Calculations on the gas-phase DEA channel W(C6H6)(CO)2 + e⁻ → W(C6H6)(CO)⁻ + CO with B2GP-PLYP-D3(BJ)//ωB97X-D3(BJ) (remark: not checked against measurements; a ground state's spin is unsure) yield a thermochemical threshold energy at 0 K of 1.51 eV. With r2SCAN-D4//ωB97X-D3(BJ), we obtain for the gas-phase dissociative ionization e⁻ + MoMe(CO) → Mo(CO)⁺ + CH3 + 2 e⁻ (remark: not checked against measurements) a thermochemical threshold energy at 0 K of 9.05 eV. With B2GP-PLYP-D3(BJ)//ωB97X-D3(BJ), we obtain for the gas-phase dissociative electron attachment e⁻ + GaH2(NHMe) → GaH2 + NHMe⁻ (remark: not checked against measurements) a thermochemical threshold energy at 0 K of 3.38 eV. Calculations on the gas-phase dissociative ionization e⁻ + Ti(NMe2)2(OH)2 → Ti(NMe2)(OH)2 + NMe2⁺ + 2 e⁻ with PBE0-D3(BJ)//ωB97X-D3(BJ) (remark: not checked against measurements; a ground state's spin is unsure; the ion is taken intact, though it has a lower isomer) yield a thermochemical threshold energy at 0 K of 11.65 eV. With ωB97M-V//ωB97X-D3(BJ), we obtain for the gas-phase dissociative electron attachment e⁻ + Nb(vinyl)Cl4 → NbCl4⁻ + C2H3 (remark: not checked against measurements) a thermochemical threshold energy at 0 K of -0.79 eV. With PBE0-D3(BJ)//ωB97X-D3(BJ), we obtain for the gas-phase dissociative ionization e⁻ + ZnMe(OMe) → Zn(OMe) + CH3⁺ + 2 e⁻ (remark: not checked against measurements) a thermochemical threshold energy at 0 K of 13.11 eV. With r2SCAN-D4//ωB97X-D3(BJ), we obtain for the gas-phase dissociative ionization e⁻ + GaMe3(C2H4) → GaMe2(C2H4)⁺ + CH3 + 2 e⁻ (remark: not checked against measurements) a thermochemical threshold energy at 0 K of 8.44 eV. With PBE0-D3(BJ)//ωB97X-D3(BJ), we obtain for the gas-phase dissociative electron attachment e⁻ + MoCpMe(CO)3 → MoMe(CO)3 + Cp⁻ (remark: not checked against measurements) a thermochemical threshold energy at 0 K of 2.29 eV. Calculations on the gas-phase reaction e + ZrH2F2 → ZrH2F + F⁺ + 2e with ωB97M-V//ωB97X-D3(BJ) (remark: not checked against measurements) yield a thermochemical threshold energy at 0 K of 24.33 eV. With r2SCAN-D4//ωB97X-D3(BJ), we obtain for the electron-induced ion-pair dissociation of gaseous Ru(CO)3 into CO⁺ and Ru(CO)2⁻ (remark: not checked against measurements) a thermochemical threshold energy at 0 K of 14.24 eV. With ωB97M-V//ωB97X-D3(BJ), we obtain for the gas-phase ion-pair formation e⁻ + MoCl2Br3 → MoClBr3⁺ + Cl⁻ + e⁻ (remark: not checked against measurements) a thermochemical threshold energy at 0 K of 6.78 eV. Calculations on electron-impact ion-pair formation from gas-phase Ga(OAc)2 yielding Ga(OAc)⁺ and OAc⁻ with PBE0-D3(BJ)//ωB97X-D3(BJ) (remark: not checked against measurements) yield a thermochemical threshold energy at 0 K of 8.03 eV. Calculations on the gas-phase reaction e + MgF2 → MgF + F⁺ + 2e with ωB97M-V//ωB97X-D3(BJ) (remark: not checked against measurements) yield a thermochemical threshold energy at 0 K of 23.42 eV. With PBE0-D3(BJ)//ωB97X-D3(BJ), we obtain for the gas-phase dissociative electron attachment e⁻ + AsH2(NMe2) → AsH2 + NMe2⁻ (remark: not checked against measurements) a thermochemical threshold energy at 0 K of 1.78 eV. Calculations on the SCl + F⁻ channel of DEA to gaseous SFCl with CCSD(T)//ωB97X-D3(BJ) (remark: not checked against measurements) yield a thermochemical threshold energy at 0 K of 0.14 eV. With r2SCAN-D4//ωB97X-D3(BJ), we obtain for the gas-phase dissociative electron attachment e⁻ + AsF4 → AsF3⁻ + F (remark: not checked against measurements) a thermochemical threshold energy at 0 K of 1.00 eV.